Calculated properties

compound  space group  system  functional  remark  result  experiment
cation-ordered rock salt trilithium niobate  -  zinc substituting for niobium, 1 out of 4  optPBE-vdW  -  net spin moment of the cell 3 μB; largest spin moment on one atom 0.487 μB  -
ZrPdAs  P63/mmc  neutral Pd-on-Zr antisite (site 2 of 2), 36-atom cell  DFT (r2SCAN)  -  mean outward shift of the defect site's first shell of neighbours -0.004 Å; largest shift of a host atom 0.104 Å  -
Cd2Mg2S3Te  Cmmm  neutral sulfur vacancy (next to 2 Cd and 4 Mg), 32-atom host supercell  DFT-PBEsol  -  density of states within about 0.4 eV of the Fermi level 0.115 states/eV per atom  -
PbCa2I6  P-31m  -  HSE06+D3(BJ)  -  theoretical widest gap near the Fermi level 4.048 eV; theoretical gap between filled and empty levels 4.048 eV  -
Ge4SSe3  Pc  neutral Ge vacancy (site 4 of 4), 32-atom cell, from the pure elements  optB86b-vdW  doubtful: it includes the strain energy of another functional's geometry  formation energy 1.45 eV  -
wolframite-type magnesium molybdate  -  zirconium substituting for molybdenum, 25% Zr-doped  DFT-PBEsol  -  theoretical gap between filled and empty levels 0.000 eV  -
Zr3Sr2O8  C2/m  -  DFT-PBEsol  without LO-TO splitting  highest zone-center phonon frequency 637 cm⁻¹  -
FeCo2B  Pnma  -  DFT (r2SCAN)  -  net magnetic moment 1.39 μB per atom  -
MgCu2In  P63/mmc  -  DFT (r2SCAN)  -  density of states within about 0.2 eV of the Fermi level 0.277 states/eV per atom  -
Zn4Cd2Mg2Te3Se5  Pm  -  r2SCAN0  -  theoretical band gap 2.39 eV  -
Ni2PtFe2Mn  P4mm  (110) surface, 3.7 Å slab  hybrid DFT (HSE06)  not the ground state; doubtful  work function 4.58 eV  -
Zr5Ga3  I4/mcm  (101) surface, 4.8 Å film  DFT-PBEsol  -  surface energy 1.77 J/m²  -
ScFrSe2  P63/mmc  radium substituting for francium, 1 out of 8  BEEF-vdW  doubtful  net spin moment of the cell 0.330 μB; largest spin moment on one atom 0.032 μB  -
InScYN3  Pmmn  -  DFT (r2SCAN)  -  mean electron effective mass 0.42 electron masses  -
Cd6SeTe5  P3m1  neutral cadmium vacancy (site 2 of 6), 36-atom host supercell  hybrid DFT (HSE06)  doubtful: the moment doesn't fit the electron count, so bands are partly filled on this k-mesh  theoretical widest gap near the Fermi level 0.824 eV; theoretical gap between filled and empty levels 0.000 eV; net spin moment of the cell 0.502 μB; largest spin moment on one atom 0.103 μB  -
Fe2BaSe4  I4/m  (100) surface, 3.8 Å slab  PBEsol+DMFT  -  largest lasting moment of a d shell in the paramagnet 2.541 μB; largest instantaneous moment of a d shell 2.806 μB  -
Pt3AuAs8  R-3  -  DFT (LDA)  -  density of states within about 0.4 eV of the Fermi level 0.299 states/eV per atom  -
PdBa2PH  P21/m  -  PET-OMAD-S (machine-learned potential)  -  volume 24.8 Å³ per atom  -
CrAsTe  P213  -  PET-OMat-S (machine-learned potential)  without LO-TO splitting  highest zone-center phonon frequency 239 cm⁻¹  -
La2MgN2  I4/mmm  cadmium substituting for magnesium, 1 out of 5  rMS-RPBEl  -  density of states within about 0.4 eV of the Fermi level 0.328 states/eV per atom  -
ZnNb4Ti4  I4/mmm  -  PET-MAD-S 1.6 (machine-learned potential)  -  lowest optical phonon at the zone centre (negative if imaginary) 71.50 cm⁻¹  -
Zn4ScLa  F-43m  neutral zinc on the scandium site, pure-element reservoirs, 24-atom supercell  MS0  doubtful: it includes the strain energy of another functional's geometry  formation energy 1.02 eV  -
GeSi3C3Sn  Amm2  -  r2SCAN+SOC  -  density of states within about 0.2 eV of the Fermi level 0.081 states/eV per atom  -
silicon dioxide  C2  carbon substituting for silicon (site 1 of 4), 25% C-doped  hybrid DFT (HSE06)  -  theoretical widest gap near the Fermi level 7.940 eV; theoretical gap between filled and empty levels 7.940 eV  undoped SiO2 (amorphous): band gap = 8.9 eV (approximate)
In4Te3S  Pm  -  DFT-PBEsol  -  density 6.482 g/cm³; mean distance to the nearest neighbour 2.762 Å; lattice constant a 4.516 Å; lattice constant b 4.278 Å; lattice constant c 11.59 Å; β of the conventional cell 91.04 °  -
Rh2Cs2SeS3  Cm  -  DFT-PBEsol  -  bulk modulus 67 GPa  -
Bi2MnTi4  I4/mcm  (100) surface, 10.4 Å slab  rMS-RPBEl  -  net magnetic moment 0.14 μB per atom  -
cadmium gallium oxide  P-42m  zinc substituting for gallium, 1 out of 8  PET-OMat-S (machine-learned potential)  -  substitution energy 2.44 eV  -
NaGeSb  P63mc  (10-10) surface, 7.0 Å slab  DFT (LDA)  -  ionization potential 3.75 eV  -
Al3Nb2Hf4C3  C2/c  neutral carbon on the aluminum site (site 1 of 2), pure-element reservoirs, 24-atom supercell  AM05  doubtful: it includes the strain energy of another functional's geometry  formation energy 3.56 eV  -
Ga2CoFe4  R-3m  (0001) surface, 17.4 Å slab  PET-OMat-S (machine-learned potential)  -  surface energy 2.51 J/m²  -
ZnHg3Se4  I-42m  (100) surface, 9.0 Å slab  hybrid DFT (HSE06)  -  electron affinity 4.97 eV  -